We ran HSE06 on Ti2LaKO6 (space group No. 12) and found that its theoretical band gap is 5.2 eV.